Relaxed structures from a DFT study of Ni at the coincidence interface of Rh(111) with TiN(001)

They can include metastable forms and reference structures, such as a clean host or a free molecule. Learned potentials proposed many of the starting structures, and made any amorphous part.

A periodic cell (N44NiRh95Ti44, net moment 1.8 μB), relaxed in r2SCAN with the first 38 atoms held:
184
Lattice="-2.6874 9.3093 0 -10.7495 0 0 0.4083 1.3822 21.9983" pbc="T T T"
N -6.881 10.196 18.382
Ti -6.222 1.343 18.542
N -8.317 1.757 18.542
N -1.761 2.547 18.546
Ti -3.831 2.932 18.534
N -5.904 3.469 18.491
Ti -7.936 3.831 18.547
N -10.029 4.297 18.529
N -3.457 5.067 18.523
Ti -5.543 5.539 18.524
N -7.606 6.022 18.494
N -11.761 6.814 18.474
N -5.158 7.612 18.507
Ti -7.256 8.15 18.543
N -9.307 8.539 18.509
Ti -4.852 9.744 18.547
Ti -10.439 2.173 18.62
Ti -1.404 4.754 18.635
Ti -9.648 6.369 18.592
Ti -3.11 7.27 18.577
Ti -11.348 8.917 18.623
N -2.752 9.334 18.558
Rh -2.211 2.111 20.636
Rh -3.568 4.478 20.612
Rh -7.611 6.613 20.608
Rh -4.902 6.829 20.635
Rh -8.946 8.991 20.632
Rh -7.676 2.021 20.659
Rh -6.253 4.283 20.658
Rh -3.489 9.085 20.696
Rh -4.891 2.052 20.825
Rh -9.053 4.38 20.77
Rh -6.227 9.084 20.819
Rh -2.175 6.724 20.885
Rh -10.283 2.064 21.022
Rh -0.878 4.394 21.004
Rh -10.323 6.718 20.964
Rh -11.631 9.037 21.001
Rh -6.686 4.533 0.901
Rh -8.045 6.856 0.941
Rh -8.046 2.218 0.959
Rh -5.342 2.228 0.961
Rh -2.681 2.236 1.031
Rh -9.364 4.555 1.046
Rh -4.014 4.584 0.958
Rh -5.337 6.903 0.973
Rh -9.402 9.185 0.964
Rh -6.683 9.217 0.993
Rh -10.696 6.895 1.12
Rh -2.655 6.872 1.106
Rh -12.038 9.22 1.145
Rh -4.013 9.203 1.057
Rh -10.695 2.226 1.157
Rh -1.3 4.548 1.153
Rh -5.359 3.775 3.136
Rh -6.697 6.093 3.148
Rh -6.688 1.45 3.18
Rh -4.027 1.445 3.173
Rh -1.326 1.443 3.237
Rh -8.015 3.777 3.192
Rh -2.686 3.776 3.219
Rh -9.35 6.107 3.245
Rh -4.029 6.102 3.197
Rh -8.04 8.423 3.18
Rh -5.369 8.428 3.189
Rh -9.342 1.455 3.282
Rh -10.691 3.783 3.279
Rh -12.049 6.107 3.272
Rh -10.692 8.436 3.279
Rh -2.655 8.424 3.252
Rh -10.71 0.67 5.41
Rh -5.374 0.667 5.407
Rh -2.677 0.662 5.37
Rh -6.706 2.994 5.423
Rh -4.031 2.997 5.365
Rh -1.312 3.002 5.385
Rh -5.375 5.325 5.365
Rh -2.659 5.334 5.383
Rh -4.005 7.639 5.375
Rh -6.72 7.655 5.381
Rh -8.018 0.672 5.487
Rh -9.358 3.008 5.467
Rh -10.702 5.345 5.463
Rh -8.038 5.326 5.45
Rh -12.055 7.659 5.462
Rh -9.371 7.658 5.499
Rh -2.664 2.222 7.5
Rh -4.006 4.572 7.491
Rh -1.328 4.566 7.539
Rh -5.36 6.888 7.504
Ni -2.663 6.864 7.508
Rh -6.713 9.21 7.548
Rh -3.997 9.172 7.515
Rh -10.732 2.229 7.564
Rh -5.362 2.222 7.579
Rh -6.702 4.534 7.613
Rh -12.075 9.206 7.618
Rh -8.009 2.227 7.727
Rh -9.36 4.568 7.717
Rh -10.723 6.902 7.7
Rh -8.042 6.871 7.694
Rh -9.364 9.204 7.777
Rh -3.995 6.098 9.645
Rh -1.317 1.432 9.735
Rh -3.965 1.455 9.701
Rh -5.289 3.778 9.737
Rh -2.662 3.768 9.704
Rh -1.407 6.091 9.727
Rh -5.34 8.418 9.689
Rh -2.706 8.378 9.724
Rh -9.458 1.436 9.793
Rh -10.805 3.748 9.756
Rh -6.631 6.07 9.791
Rh -7.943 8.379 10.016
Rh -10.825 8.459 10.033
Rh -6.647 1.421 10.074
Rh -8.056 3.763 10.084
Rh -9.439 6.112 10.09
Ti -3.44 5.081 11.95
Ti -1.737 2.63 11.999
Ti -5.117 7.572 12.027
Ti -2.747 9.437 12.037
Ti -4.133 0.838 12.076
Ti -8.371 1.751 12.114
Ti -5.872 3.42 12.104
Ti -10.077 4.265 12.101
Ti -7.607 5.966 12.12
Ti -11.799 6.831 12.089
N -6.272 1.328 12.187
N -7.973 3.851 12.204
N -9.68 6.367 12.199
N -7.253 8.083 12.166
Ti -9.333 8.526 12.163
N -11.384 8.912 12.173
N -10.426 2.181 12.312
N -3.806 2.998 12.306
N -1.386 4.704 12.334
N -5.51 5.523 12.287
N -3.083 7.226 12.289
N -4.785 9.778 12.28
N -6.869 10.194 14.243
Ti -6.27 1.325 14.291
N -8.344 1.735 14.273
Ti -10.427 2.164 14.328
N -1.74 2.581 14.31
Ti -3.797 3 14.284
N -5.895 3.427 14.267
Ti -7.981 3.854 14.311
N -10.055 4.278 14.289
Ti -1.385 4.712 14.306
N -3.449 5.115 14.313
Ti -5.518 5.538 14.294
N -7.608 5.968 14.263
Ti -9.692 6.379 14.302
N -11.763 6.817 14.273
Ti -3.089 7.24 14.289
N -5.16 7.655 14.263
Ti -7.236 8.082 14.286
N -9.322 8.507 14.259
Ti -11.409 8.922 14.31
N -2.717 9.352 14.282
Ti -4.775 9.765 14.283
N -6.268 1.325 16.413
Ti -8.347 1.734 16.41
Ti -1.739 2.579 16.445
N -3.817 3.002 16.435
Ti -5.899 3.447 16.385
N -7.975 3.859 16.432
Ti -10.051 4.275 16.437
Ti -3.442 5.106 16.446
N -5.526 5.543 16.434
Ti -7.613 6.001 16.389
N -9.683 6.4 16.433
Ti -11.76 6.817 16.431
Ti -5.157 7.636 16.399
N -7.239 8.088 16.414
Ti -9.321 8.526 16.376
N -11.397 8.937 16.449
Ti -2.721 9.352 16.434
N -4.794 9.765 16.437
Ti -6.866 10.185 16.358
N -10.416 2.158 16.48
N -1.374 4.69 16.479
N -3.086 7.229 16.456

A periodic cell (N44NiRh95Ti44, net moment 1.7 μB), relaxed in r2SCAN with the first 38 atoms held:
184
Lattice="-2.6874 9.3093 0 -10.7495 0 0 0.4083 1.3822 21.9983" pbc="T T T"
N -6.881 10.196 18.382
Ti -6.222 1.343 18.542
N -8.317 1.757 18.542
N -1.761 2.547 18.546
Ti -3.831 2.932 18.534
N -5.904 3.469 18.491
Ti -7.936 3.831 18.547
N -10.029 4.297 18.529
N -3.457 5.067 18.523
Ti -5.543 5.539 18.524
N -7.606 6.022 18.494
N -11.761 6.814 18.474
N -5.158 7.612 18.507
Ti -7.256 8.15 18.543
N -9.307 8.539 18.509
Ti -4.852 9.744 18.547
Ti -10.439 2.173 18.62
Ti -1.404 4.754 18.635
Ti -9.648 6.369 18.592
Ti -3.11 7.27 18.577
Ti -11.348 8.917 18.623
N -2.752 9.334 18.558
Rh -2.211 2.111 20.636
Rh -3.568 4.478 20.612
Rh -7.611 6.613 20.608
Rh -4.902 6.829 20.635
Rh -8.946 8.991 20.632
Rh -7.676 2.021 20.659
Rh -6.253 4.283 20.658
Rh -3.489 9.085 20.696
Rh -4.891 2.052 20.825
Rh -9.053 4.38 20.77
Rh -6.227 9.084 20.819
Rh -2.175 6.724 20.885
Rh -10.283 2.064 21.022
Rh -0.878 4.394 21.004
Rh -10.323 6.718 20.964
Rh -11.631 9.037 21.001
Rh -6.685 4.533 0.9
Rh -8.045 6.858 0.949
Rh -8.045 2.218 0.959
Rh -5.34 2.23 0.961
Rh -2.681 2.233 1.025
Rh -9.362 4.556 1.044
Rh -4.013 4.584 0.959
Rh -5.333 6.903 0.98
Rh -9.398 9.188 0.957
Rh -6.685 9.219 0.989
Rh -10.695 6.897 1.12
Rh -2.653 6.873 1.103
Rh -12.034 9.221 1.144
Rh -4.011 9.207 1.062
Rh -10.694 2.228 1.157
Rh -1.299 4.547 1.154
Rh -5.357 3.776 3.137
Rh -6.696 6.094 3.148
Rh -4.024 1.448 3.173
Rh -1.326 1.448 3.236
Rh -6.686 1.451 3.18
Rh -8.013 3.78 3.193
Rh -2.683 3.776 3.218
Rh -9.349 6.107 3.248
Rh -4.026 6.103 3.197
Rh -8.038 8.426 3.183
Rh -5.369 8.428 3.189
Rh -2.651 8.427 3.249
Rh -9.34 1.459 3.28
Rh -10.69 3.785 3.281
Rh -12.044 6.103 3.272
Rh -10.689 8.438 3.276
Rh -10.707 0.68 5.407
Rh -5.369 0.671 5.407
Rh -2.672 0.665 5.368
Rh -6.703 2.995 5.426
Rh -4.028 2.998 5.369
Rh -1.308 3.011 5.393
Rh -5.372 5.327 5.363
Rh -2.651 5.318 5.379
Rh -4.001 7.645 5.37
Rh -12.039 7.664 5.445
Rh -6.717 7.654 5.384
Rh -8.014 0.676 5.487
Rh -9.355 3.014 5.465
Rh -10.707 5.338 5.481
Rh -8.035 5.329 5.451
Rh -9.367 7.656 5.497
Rh -2.654 2.232 7.497
Ni -1.319 4.548 7.514
Rh -4.001 4.56 7.493
Rh -2.645 6.847 7.527
Rh -5.356 6.893 7.507
Rh -3.998 9.193 7.516
Rh -5.361 2.213 7.584
Rh -10.731 2.251 7.556
Rh -6.697 4.542 7.612
Rh -12.067 9.216 7.624
Rh -6.708 9.219 7.553
Rh -8.004 2.234 7.732
Rh -9.358 4.572 7.706
Rh -10.719 6.897 7.699
Rh -8.034 6.879 7.689
Rh -9.365 9.194 7.778
Rh -1.307 1.445 9.723
Rh -3.952 1.467 9.711
Rh -10.809 3.778 9.718
Rh -5.282 3.777 9.739
Rh -2.634 3.782 9.657
Rh -12.13 6.039 9.731
Rh -4.015 6.091 9.69
Rh -5.333 8.425 9.689
Rh -9.45 1.446 9.791
Rh -6.63 6.076 9.785
Rh -2.698 8.406 9.761
Rh -7.941 8.386 10.017
Rh -10.813 8.473 10.036
Rh -6.637 1.428 10.072
Rh -8.045 3.765 10.088
Rh -9.44 6.119 10.087
Ti -1.75 2.622 11.987
Ti -3.446 5.07 11.966
Ti -5.118 7.574 12.017
Ti -4.137 0.836 12.083
Ti -8.37 1.748 12.114
Ti -5.877 3.419 12.104
Ti -10.079 4.254 12.085
Ti -7.605 5.964 12.119
Ti -11.814 6.848 12.064
Ti -2.753 9.445 12.069
N -6.274 1.326 12.188
N -7.977 3.85 12.205
N -9.681 6.366 12.195
N -7.253 8.08 12.167
Ti -9.331 8.522 12.166
N -11.384 8.914 12.172
N -10.432 2.184 12.314
N -3.809 2.998 12.307
N -1.388 4.699 12.318
N -5.516 5.52 12.293
N -3.084 7.225 12.294
N -4.791 9.777 12.286
N -6.872 10.194 14.244
Ti -6.273 1.326 14.292
N -8.346 1.735 14.273
Ti -10.43 2.167 14.329
N -1.743 2.581 14.313
Ti -3.8 2.996 14.288
N -5.897 3.426 14.269
Ti -7.985 3.855 14.31
N -10.059 4.279 14.284
Ti -1.384 4.716 14.296
N -3.45 5.115 14.308
Ti -5.519 5.538 14.295
N -7.611 5.967 14.263
Ti -9.697 6.375 14.294
N -11.764 6.816 14.271
Ti -3.091 7.24 14.29
N -5.162 7.654 14.265
Ti -7.238 8.078 14.288
N -9.323 8.505 14.259
Ti -11.409 8.917 14.31
N -2.719 9.353 14.282
Ti -4.781 9.766 14.288
N -6.269 1.324 16.413
Ti -8.348 1.734 16.409
Ti -1.74 2.581 16.444
N -3.818 3.003 16.436
Ti -5.9 3.447 16.386
N -7.977 3.859 16.431
Ti -10.053 4.275 16.437
Ti -3.442 5.105 16.443
N -5.528 5.543 16.435
Ti -7.615 6.001 16.39
N -9.685 6.399 16.431
Ti -11.762 6.815 16.433
Ti -5.158 7.635 16.402
N -7.241 8.088 16.414
Ti -9.323 8.525 16.375
N -11.398 8.937 16.449
Ti -2.721 9.352 16.431
N -4.795 9.765 16.439
Ti -6.869 10.185 16.359
N -10.417 2.159 16.48
N -1.375 4.69 16.476
N -3.086 7.228 16.455

A periodic cell (N44NiRh95Ti44, net moment 1.8 μB), relaxed in r2SCAN with the first 38 atoms held:
184
Lattice="-2.6874 9.3093 0 -10.7495 0 0 0.4083 1.3822 21.9983" pbc="T T T"
N -6.881 10.196 18.382
Ti -6.222 1.343 18.542
N -8.317 1.757 18.542
N -1.761 2.547 18.546
Ti -3.831 2.932 18.534
N -5.904 3.469 18.491
Ti -7.936 3.831 18.547
N -10.029 4.297 18.529
N -3.457 5.067 18.523
Ti -5.543 5.539 18.524
N -7.606 6.022 18.494
N -11.761 6.814 18.474
N -5.158 7.612 18.507
Ti -7.256 8.15 18.543
N -9.307 8.539 18.509
Ti -4.852 9.744 18.547
Ti -10.439 2.173 18.62
Ti -1.404 4.754 18.635
Ti -9.648 6.369 18.592
Ti -3.11 7.27 18.577
Ti -11.348 8.917 18.623
N -2.752 9.334 18.558
Rh -2.211 2.111 20.636
Rh -3.568 4.478 20.612
Rh -7.611 6.613 20.608
Rh -4.902 6.829 20.635
Rh -8.946 8.991 20.632
Rh -7.676 2.021 20.659
Rh -6.253 4.283 20.658
Rh -3.489 9.085 20.696
Rh -4.891 2.052 20.825
Rh -9.053 4.38 20.77
Rh -6.227 9.084 20.819
Rh -2.175 6.724 20.885
Rh -10.283 2.064 21.022
Rh -0.878 4.394 21.004
Rh -10.323 6.718 20.964
Rh -11.631 9.037 21.001
Rh -6.683 4.535 0.907
Rh -8.039 6.861 0.943
Rh -8.041 2.22 0.958
Rh -5.337 2.231 0.959
Rh -2.679 2.234 1.025
Rh -9.359 4.558 1.044
Rh -4.006 4.585 0.965
Rh -5.333 6.905 0.974
Rh -9.395 9.19 0.959
Rh -6.682 9.222 0.988
Rh -10.69 6.899 1.119
Rh -2.65 6.878 1.108
Rh -12.031 9.224 1.143
Rh -4.01 9.204 1.056
Rh -10.691 2.229 1.157
Rh -1.295 4.549 1.152
Rh -5.354 3.778 3.135
Rh -6.691 6.098 3.15
Rh -4.019 1.45 3.174
Rh -1.32 1.448 3.234
Rh -6.682 1.454 3.181
Rh -8.009 3.78 3.194
Rh -2.679 3.777 3.218
Rh -9.343 6.11 3.244
Rh -4.025 6.105 3.195
Rh -8.034 8.428 3.183
Rh -5.363 8.432 3.188
Rh -2.648 8.433 3.249
Rh -9.337 1.462 3.282
Rh -10.683 3.782 3.279
Rh -12.039 6.108 3.268
Rh -10.685 8.442 3.274
Rh -10.701 0.69 5.415
Rh -5.366 0.673 5.411
Rh -2.668 0.667 5.37
Rh -6.698 2.999 5.427
Rh -4.024 3.001 5.366
Rh -1.298 2.999 5.389
Rh -8.028 5.329 5.447
Rh -5.368 5.328 5.365
Rh -2.648 5.325 5.371
Rh -3.997 7.649 5.366
Rh -12.035 7.673 5.442
Rh -6.711 7.66 5.383
Rh -8.012 0.683 5.485
Rh -9.356 3.01 5.48
Rh -10.689 5.342 5.459
Rh -9.362 7.661 5.498
Ni -10.716 2.233 7.528
Rh -2.642 2.225 7.496
Rh -1.297 4.535 7.533
Rh -3.999 4.567 7.496
Rh -5.352 6.901 7.511
Rh -2.648 6.868 7.526
Rh -3.99 9.202 7.51
Rh -5.353 2.221 7.586
Rh -6.69 4.549 7.609
Rh -12.067 9.236 7.614
Rh -6.706 9.211 7.556
Rh -8.002 2.238 7.723
Rh -9.353 4.567 7.702
Rh -10.711 6.908 7.704
Rh -8.033 6.87 7.694
Rh -9.358 9.202 7.782
Rh -3.939 1.463 9.714
Rh -1.28 1.463 9.665
Rh -10.772 3.725 9.714
Rh -5.277 3.78 9.736
Rh -2.644 3.768 9.701
Rh -4.009 6.098 9.693
Rh -5.321 8.433 9.698
Rh -2.691 8.42 9.748
Rh -9.453 1.471 9.756
Rh -12.129 6.068 9.761
Rh -6.626 6.081 9.787
Rh -7.931 8.391 10.019
Rh -10.808 8.474 10.029
Rh -6.626 1.428 10.077
Rh -8.045 3.771 10.082
Rh -9.429 6.131 10.092
Ti -1.751 2.61 11.974
Ti -3.441 5.074 11.966
Ti -5.121 7.57 12.019
Ti -4.138 0.836 12.083
Ti -8.377 1.74 12.097
Ti -5.877 3.419 12.103
Ti -10.093 4.269 12.08
Ti -7.606 5.961 12.123
Ti -11.811 6.85 12.088
Ti -2.761 9.433 12.075
N -6.278 1.325 12.188
N -7.98 3.849 12.201
N -9.684 6.368 12.197
N -7.256 8.079 12.168
Ti -9.334 8.521 12.167
N -11.39 8.918 12.175
N -10.435 2.175 12.3
N -3.813 2.994 12.309
N -1.386 4.692 12.327
N -5.518 5.517 12.292
N -3.089 7.225 12.301
N -4.793 9.775 12.293
N -6.875 10.192 14.246
Ti -6.277 1.327 14.291
N -8.349 1.736 14.269
Ti -10.431 2.171 14.323
N -1.744 2.578 14.313
Ti -3.798 2.995 14.286
N -5.899 3.425 14.268
Ti -7.988 3.849 14.305
N -10.06 4.277 14.283
Ti -1.387 4.712 14.3
N -3.451 5.113 14.311
Ti -5.522 5.536 14.296
N -7.612 5.965 14.263
Ti -9.696 6.372 14.298
N -11.766 6.815 14.274
Ti -3.094 7.237 14.295
N -5.165 7.653 14.269
Ti -7.24 8.08 14.288
N -9.325 8.505 14.26
Ti -11.409 8.923 14.312
N -2.721 9.351 14.284
Ti -4.785 9.762 14.291
N -6.27 1.324 16.413
Ti -8.349 1.733 16.409
Ti -1.74 2.579 16.445
N -3.819 3.002 16.436
Ti -5.901 3.447 16.386
N -7.978 3.858 16.43
Ti -10.053 4.274 16.437
Ti -3.443 5.103 16.445
N -5.528 5.542 16.435
Ti -7.615 6 16.389
N -9.685 6.399 16.432
Ti -11.762 6.817 16.432
Ti -5.16 7.633 16.404
N -7.242 8.087 16.415
Ti -9.324 8.524 16.375
N -11.399 8.937 16.45
Ti -2.722 9.354 16.43
N -4.795 9.765 16.441
Ti -6.871 10.186 16.36
N -10.418 2.158 16.478
N -1.375 4.688 16.477
N -3.087 7.228 16.458

A periodic cell (N44NiRh95Ti44, net moment 2.2 μB), relaxed in r2SCAN with the first 38 atoms held:
184
Lattice="-2.6874 9.3093 0 -10.7495 0 0 0.4083 1.3822 21.9983" pbc="T T T"
N -6.881 10.196 18.382
Ti -6.222 1.343 18.542
N -8.317 1.757 18.542
N -1.761 2.547 18.546
Ti -3.831 2.932 18.534
N -5.904 3.469 18.491
Ti -7.936 3.831 18.547
N -10.029 4.297 18.529
N -3.457 5.067 18.523
Ti -5.543 5.539 18.524
N -7.606 6.022 18.494
N -11.761 6.814 18.474
N -5.158 7.612 18.507
Ti -7.256 8.15 18.543
N -9.307 8.539 18.509
Ti -4.852 9.744 18.547
Ti -10.439 2.173 18.62
Ti -1.404 4.754 18.635
Ti -9.648 6.369 18.592
Ti -3.11 7.27 18.577
Ti -11.348 8.917 18.623
N -2.752 9.334 18.558
Rh -2.211 2.111 20.636
Rh -3.568 4.478 20.612
Rh -7.611 6.613 20.608
Rh -4.902 6.829 20.635
Rh -8.946 8.991 20.632
Rh -7.676 2.021 20.659
Rh -6.253 4.283 20.658
Rh -3.489 9.085 20.696
Rh -4.891 2.052 20.825
Rh -9.053 4.38 20.77
Rh -6.227 9.084 20.819
Rh -2.175 6.724 20.885
Rh -10.283 2.064 21.022
Rh -0.878 4.394 21.004
Rh -10.323 6.718 20.964
Rh -11.631 9.037 21.001
Rh -6.688 4.53 0.9
Rh -8.047 6.853 0.939
Rh -8.049 2.214 0.957
Rh -5.344 2.226 0.959
Rh -2.685 2.227 1.029
Rh -9.366 4.553 1.05
Rh -4.016 4.58 0.958
Rh -5.34 6.899 0.975
Rh -9.402 9.182 0.956
Rh -6.688 9.214 0.988
Rh -10.699 6.892 1.121
Rh -2.657 6.867 1.103
Rh -12.039 9.215 1.145
Rh -4.015 9.196 1.056
Rh -10.696 2.221 1.161
Rh -1.303 4.542 1.153
Rh -5.363 3.768 3.135
Rh -6.703 6.087 3.148
Rh -6.692 1.442 3.174
Rh -4.031 1.44 3.172
Rh -1.332 1.437 3.234
Rh -8.018 3.769 3.191
Rh -2.69 3.77 3.218
Rh -9.353 6.1 3.246
Rh -4.034 6.096 3.196
Rh -8.044 8.417 3.178
Rh -5.374 8.422 3.189
Rh -9.344 1.448 3.284
Rh -10.695 3.774 3.278
Rh -12.049 6.1 3.271
Rh -10.693 8.43 3.276
Rh -2.657 8.42 3.25
Rh -10.712 0.667 5.409
Rh -5.384 0.657 5.401
Rh -2.685 0.654 5.37
Rh -6.714 2.978 5.424
Rh -4.039 2.986 5.364
Rh -1.316 2.986 5.386
Rh -8.045 5.317 5.448
Rh -5.385 5.315 5.362
Rh -2.661 5.313 5.372
Rh -6.732 7.649 5.385
Rh -4.013 7.636 5.369
Rh -8.014 0.66 5.493
Rh -9.362 2.999 5.467
Rh -10.702 5.334 5.464
Rh -12.042 7.658 5.451
Rh -9.374 7.656 5.502
Rh -2.677 2.212 7.503
Rh -4.025 4.545 7.495
Rh -1.325 4.536 7.542
Rh -2.67 6.846 7.531
Rh -5.376 6.881 7.506
Rh -4.011 9.18 7.518
Rh -10.731 2.212 7.565
Rh -5.388 2.189 7.577
Rh -6.713 4.526 7.605
Rh -12.06 9.197 7.626
Rh -6.751 9.201 7.55
Rh -8.006 2.2 7.729
Rh -9.361 4.558 7.715
Rh -10.71 6.908 7.715
Rh -8.055 6.877 7.69
Ni -9.373 9.182 7.79
Rh -3.987 1.44 9.692
Rh -1.328 1.42 9.742
Rh -2.676 3.748 9.711
Rh -5.308 3.76 9.728
Rh -4.036 6.076 9.691
Rh -5.354 8.409 9.683
Rh -9.454 1.419 9.785
Rh -10.811 3.731 9.754
Rh -1.405 6.047 9.767
Rh -6.649 6.058 9.778
Rh -2.719 8.39 9.768
Rh -10.835 8.43 10.023
Rh -7.946 8.363 10.004
Rh -6.661 1.416 10.062
Rh -8.068 3.752 10.086
Rh -9.45 6.109 10.091
Ti -1.731 2.634 12.007
Ti -3.435 5.085 11.971
Ti -5.109 7.582 12.008
Ti -4.13 0.838 12.084
Ti -8.371 1.754 12.116
Ti -5.873 3.418 12.091
Ti -10.075 4.269 12.1
Ti -7.601 5.972 12.123
Ti -11.802 6.853 12.084
Ti -2.743 9.449 12.082
N -6.27 1.322 12.184
N -7.97 3.855 12.205
N -9.677 6.371 12.2
N -7.252 8.087 12.164
Ti -9.334 8.537 12.156
N -11.38 8.925 12.18
N -10.423 2.186 12.319
N -3.805 3.001 12.303
N -1.38 4.707 12.332
N -5.51 5.524 12.291
N -3.081 7.233 12.299
N -4.785 9.78 12.282
N -6.869 10.198 14.243
Ti -6.268 1.329 14.291
N -8.341 1.74 14.275
Ti -10.425 2.175 14.334
N -1.739 2.585 14.311
Ti -3.798 3.002 14.284
N -5.893 3.429 14.267
Ti -7.977 3.857 14.31
N -10.053 4.284 14.289
Ti -1.382 4.722 14.305
N -3.447 5.119 14.311
Ti -5.517 5.543 14.291
N -7.607 5.971 14.263
Ti -9.69 6.382 14.298
N -11.761 6.822 14.275
Ti -3.09 7.245 14.293
N -5.16 7.659 14.267
Ti -7.235 8.084 14.286
N -9.32 8.511 14.258
Ti -11.403 8.925 14.315
N -2.716 9.358 14.286
Ti -4.779 9.768 14.288
N -6.267 1.326 16.414
Ti -8.344 1.736 16.41
Ti -1.739 2.583 16.444
N -3.817 3.005 16.435
Ti -5.897 3.45 16.386
N -7.974 3.861 16.432
Ti -10.05 4.277 16.439
Ti -3.442 5.107 16.445
N -5.526 5.545 16.434
Ti -7.612 6.003 16.389
N -9.682 6.402 16.433
Ti -11.759 6.819 16.434
Ti -5.158 7.637 16.404
N -7.239 8.09 16.414
Ti -9.32 8.528 16.377
Ti -2.72 9.355 16.431
N -4.793 9.767 16.438
Ti -6.867 10.188 16.357
N -10.415 2.161 16.482
N -1.373 4.692 16.478
N -3.085 7.231 16.457
N -11.395 8.939 16.451

A periodic cell (N44NiRh95Ti44), relaxed in r2SCAN with the first 38 atoms held:
184
Lattice="-2.6874 9.3093 0 -10.7495 0 0 0.4083 1.3822 21.9983" pbc="T T T"
N -6.881 10.196 18.382
Ti -6.222 1.343 18.542
N -8.317 1.757 18.542
N -1.761 2.547 18.546
Ti -3.831 2.932 18.534
N -5.904 3.469 18.491
Ti -7.936 3.831 18.547
N -10.029 4.297 18.529
N -3.457 5.067 18.523
Ti -5.543 5.539 18.524
N -7.606 6.022 18.494
N -11.761 6.814 18.474
N -5.158 7.612 18.507
Ti -7.256 8.15 18.543
N -9.307 8.539 18.509
Ti -4.852 9.744 18.547
Ti -10.439 2.173 18.62
Ti -1.404 4.754 18.635
Ti -9.648 6.369 18.592
Ti -3.11 7.27 18.577
Ti -11.348 8.917 18.623
N -2.752 9.334 18.558
Rh -2.211 2.111 20.636
Rh -3.568 4.478 20.612
Rh -7.611 6.613 20.608
Rh -4.902 6.829 20.635
Rh -8.946 8.991 20.632
Rh -7.676 2.021 20.659
Rh -6.253 4.283 20.658
Rh -3.489 9.085 20.696
Rh -4.891 2.052 20.825
Rh -9.053 4.38 20.77
Rh -6.227 9.084 20.819
Rh -2.175 6.724 20.885
Rh -10.283 2.064 21.022
Rh -0.878 4.394 21.004
Rh -10.323 6.718 20.964
Rh -11.631 9.037 21.001
Rh -6.692 4.523 0.902
Rh -8.05 6.848 0.94
Rh -8.051 2.206 0.964
Rh -5.348 2.219 0.965
Rh -2.687 2.223 1.026
Rh -9.37 4.545 1.048
Rh -4.019 4.573 0.96
Rh -5.344 6.895 0.976
Rh -9.406 9.177 0.957
Rh -6.693 9.21 0.992
Rh -10.702 6.887 1.124
Rh -2.66 6.863 1.103
Rh -12.043 9.211 1.15
Rh -4.019 9.193 1.058
Rh -10.702 2.216 1.162
Rh -1.305 4.537 1.155
Rh -5.368 3.762 3.142
Rh -6.707 6.078 3.147
Rh -6.697 1.433 3.186
Rh -4.035 1.432 3.176
Rh -1.337 1.43 3.239
Rh -8.024 3.761 3.195
Rh -2.694 3.76 3.22
Rh -9.358 6.091 3.248
Rh -4.038 6.089 3.195
Rh -8.049 8.408 3.183
Rh -5.378 8.414 3.193
Rh -9.351 1.439 3.293
Rh -10.698 3.767 3.283
Rh -12.054 6.091 3.273
Rh -10.699 8.421 3.281
Rh -2.663 8.412 3.252
Rh -5.381 0.643 5.411
Rh -2.687 0.64 5.377
Rh -10.724 0.654 5.418
Rh -6.717 2.969 5.426
Rh -4.042 2.971 5.367
Rh -1.321 2.979 5.39
Rh -8.048 5.306 5.45
Rh -5.387 5.301 5.358
Rh -2.669 5.303 5.375
Rh -6.732 7.634 5.386
Rh -4.017 7.626 5.372
Rh -8.028 0.652 5.498
Rh -9.369 2.987 5.478
Rh -10.711 5.322 5.471
Rh -12.054 7.648 5.453
Rh -9.379 7.635 5.505
Rh -2.679 2.196 7.51
Rh -4.03 4.536 7.494
Rh -1.336 4.522 7.548
Rh -2.678 6.842 7.537
Rh -5.38 6.863 7.503
Rh -4.028 9.16 7.543
Rh -10.745 2.199 7.575
Rh -5.378 2.187 7.577
Rh -6.714 4.514 7.607
Rh -12.089 9.185 7.641
Rh -6.715 9.174 7.577
Rh -8.021 2.204 7.742
Rh -9.372 4.544 7.721
Rh -8.05 6.846 7.705
Rh -10.731 6.88 7.718
Rh -9.376 9.173 7.786
Ni -5.352 8.379 9.601
Rh -3.976 1.42 9.695
Rh -5.306 3.741 9.732
Rh -2.691 3.743 9.72
Rh -4.053 6.082 9.687
Rh -9.482 1.415 9.806
Rh -1.354 1.404 9.755
Rh -10.829 3.714 9.768
Rh -6.636 6.049 9.78
Rh -1.423 6.041 9.776
Rh -2.778 8.367 9.799
Rh -10.857 8.435 10.04
Rh -7.872 8.354 10.043
Rh -6.654 1.384 10.075
Rh -8.067 3.746 10.084
Rh -9.451 6.105 10.097
Ti -1.729 2.647 12.022
Ti -3.437 5.096 11.981
Ti -5.105 7.599 11.959
Ti -4.13 0.859 12.09
Ti -8.368 1.761 12.116
Ti -5.873 3.429 12.101
Ti -10.072 4.274 12.101
Ti -7.597 5.977 12.125
Ti -11.798 6.848 12.095
Ti -2.746 9.452 12.085
N -6.27 1.336 12.186
N -7.969 3.862 12.204
N -9.673 6.377 12.199
N -7.235 8.093 12.155
Ti -9.328 8.54 12.155
N -11.377 8.921 12.175
N -10.42 2.191 12.317
N -3.805 3.008 12.302
N -1.378 4.714 12.332
N -5.51 5.539 12.282
N -3.083 7.244 12.286
N -4.792 9.776 12.265
N -4.18 0.896 14.242
Ti -6.268 1.33 14.291
N -8.34 1.743 14.274
Ti -10.423 2.177 14.332
N -1.738 2.589 14.305
Ti -3.798 3.01 14.286
N -5.893 3.436 14.267
Ti -7.976 3.86 14.311
N -10.051 4.288 14.289
Ti -1.38 4.727 14.308
N -3.447 5.126 14.306
Ti -5.516 5.559 14.287
N -7.604 5.976 14.261
Ti -9.686 6.387 14.298
N -11.761 6.826 14.274
Ti -3.095 7.252 14.288
N -5.158 7.664 14.259
Ti -7.226 8.089 14.28
N -9.316 8.514 14.255
Ti -11.402 8.927 14.312
N -2.715 9.362 14.283
Ti -4.779 9.772 14.287
N -6.266 1.329 16.413
Ti -8.344 1.738 16.41
Ti -1.739 2.584 16.44
N -3.816 3.007 16.434
Ti -5.897 3.452 16.385
N -7.973 3.864 16.432
Ti -10.049 4.28 16.438
Ti -3.442 5.11 16.443
N -5.525 5.548 16.433
Ti -7.61 6.006 16.387
N -9.681 6.404 16.432
Ti -11.759 6.822 16.432
Ti -5.157 7.641 16.404
N -7.238 8.092 16.411
Ti -9.319 8.53 16.376
N -11.395 8.941 16.449
Ti -2.721 9.356 16.429
N -4.793 9.768 16.436
Ti -6.865 10.19 16.355
N -10.415 2.162 16.48
N -1.373 4.694 16.477
N -3.085 7.233 16.454
